## (2×2)-O_fcc/Ir(111) at θ_O = 0.25, surface Ir atom (bonded to 9 Ir, and to P of the adsorbate; 1.1 Å below the adsorbate-free surface's top heavy atom) beside intact adsorbed PH3, coverage 0.98 per nm²
r²SCAN on r²SCAN+rVV10 geometries results
remark: at best metastable, as a reacted form is lower
Ir Bader charge (ground state): -0.15 e
q_Bader(Ir) with the core hole (hole charge included): -0.30 e